We ran MACE-MPA-0 (machine-learned potential) on scandium gallium oxide (Sc5Ga3O12) [R3] and found that its polycrystalline shear modulus in the Voigt-Reuss-Hill approximation is 75.31 GPa, its Young's modulus (Voigt–Reuss–Hill average) is 196.5 GPa, its maximum zone-centre vibrational frequency of the computational cell is 663.2 cm^-1 and its energy of mixing ΔE_mix (reference states: Sc2O3 and Ga2O3, both in space group R-3c) is 24.73 meV per atom.
When indium gallium arsenide (InGa2As3) [I-4m2] is calculated with DFT (PBE) (remark: doubtful), the polycrystalline shear modulus in the Voigt-Reuss-Hill approximation is 30.24 GPa, the Young's modulus (Voigt–Reuss–Hill average) is 76.86 GPa, the elastic modulus C11 is 95.46 GPa, the elastic modulus C12 is 31.01 GPa, the elastic modulus C13 is 40.21 GPa and the elastic modulus C33 is 89.20 GPa.
We ran Stillinger-Weber (force field) on ordered Cd0.8Hg0.2S [R3m] and found that its polycrystalline shear modulus in the Voigt-Reuss-Hill approximation is 37.59 GPa, its Young's modulus (Voigt–Reuss–Hill average) is 93.94 GPa, its elastic modulus C11 is 115.8 GPa, its elastic modulus C12 is 37.18 GPa, its elastic modulus C13 is 34.14 GPa and its elastic modulus C33 is 120.0 GPa.
We ran DFT (r2SCAN) on In3GaAs2P2 [Amm2] and found that its polycrystalline shear modulus in the Voigt-Reuss-Hill approximation is 34.86 GPa, its Young's modulus (Voigt–Reuss–Hill average) is 88.86 GPa, its polycrystalline Poisson's ratio ν (Hill average) is 0.275, its Vickers hardness (empirical model) is 5.264 GPa, its longitudinal sound velocity vl (polycrystalline) is 4.705 km s⁻¹ and its aggregate shear-wave velocity VS is 2.623 km s⁻¹.
We ran DFT (PBEsol) on AlGaInO6Sc [Cm] and found that its polycrystalline shear modulus in the Voigt-Reuss-Hill approximation is 64.49 GPa, its Young's modulus (Voigt–Reuss–Hill average) is 169.4 GPa, its maximum zone-centre vibrational frequency of the computational cell is 738.9 cm^-1, its polycrystalline Poisson's ratio ν (Hill average) is 0.313, its longitudinal sound velocity vl (polycrystalline) is 6.918 km s⁻¹ and its aggregate shear-wave velocity VS is 3.607 km s⁻¹.
We ran DFT (PBEsol) on CdZn3SO3 [Pm] and found that its polycrystalline shear modulus in the Voigt-Reuss-Hill approximation is 28.37 GPa, its Young's modulus (Voigt–Reuss–Hill average) is 77.16 GPa, its maximum zone-centre vibrational frequency of the computational cell is 531.0 cm^-1 and its energy of mixing ΔE_mix (reference states: CdZn3O4 and CdZn3S4, both in space group Amm2) is 34.69 meV per atom.
We ran DFT (r2SCAN) on AgInTe2 [I-42d] and found that its polycrystalline shear modulus in the Voigt-Reuss-Hill approximation is 14.34 GPa, its Young's modulus (Voigt–Reuss–Hill average) is 38.59 GPa, its elastic modulus C11 is 53.40 GPa, its elastic modulus C12 is 35.73 GPa, its elastic modulus C13 is 35.88 GPa and its elastic modulus C33 is 52.42 GPa.
We ran GFN1-xTB (tight binding) on ordered Sn0.5Ge0.3Si0.2 [Cm] and found that its polycrystalline shear modulus in the Voigt-Reuss-Hill approximation is 22.35 GPa, its Young's modulus (Voigt–Reuss–Hill average) is 60.25 GPa, its polycrystalline Poisson's ratio ν (Hill average) is 0.348 and its Vickers hardness (empirical model) is 3.375 GPa.
We ran MACE-MPA-0 (machine-learned potential) on beryllium yttrium arsenide (Be3Y2As4) [P-6m2] and found that its polycrystalline shear modulus in the Voigt-Reuss-Hill approximation is 32.96 GPa, its Young's modulus (Voigt–Reuss–Hill average) is 83.77 GPa, its elastic modulus C11 is 117.8 GPa, its elastic modulus C12 is 43.96 GPa, its elastic modulus C13 is 29.06 GPa and its elastic modulus C33 is 110.1 GPa.
When Ba2GeO6Re [P-3m1] is calculated with SevenNet-0 (machine-learned potential), the polycrystalline shear modulus in the Voigt-Reuss-Hill approximation is 14.10 GPa, the Young's modulus (Voigt–Reuss–Hill average) is 39.75 GPa and the maximum zone-centre vibrational frequency of the computational cell is 635.3 cm^-1.
When Al4Ga2InO12Sc [P1] is calculated with MACE-MPA-0 (machine-learned potential), the polycrystalline shear modulus in the Voigt-Reuss-Hill approximation is 75.44 GPa, the Young's modulus (Voigt–Reuss–Hill average) is 194.9 GPa, the maximum zone-centre vibrational frequency of the computational cell is 742.6 cm^-1, the energy of mixing ΔE_mix (reference states: InGaAl2O6 and ScGaAl2O6, both in space group Cm) is 2.544 meV per atom, the polycrystalline Poisson's ratio ν (Hill average) is 0.292 and the longitudinal sound velocity vl (polycrystalline) is 7.539 km s⁻¹.
We ran SevenNet-0 (machine-learned potential) on GeSi13 [R3m] and found that its polycrystalline shear modulus in the Voigt-Reuss-Hill approximation is 47.23 GPa, its Young's modulus (Voigt–Reuss–Hill average) is 121.2 GPa, its elastic modulus C11 is 160.3 GPa, its elastic modulus C12 is 62.27 GPa, its elastic modulus C13 is 57.28 GPa and its elastic modulus C33 is 161.8 GPa.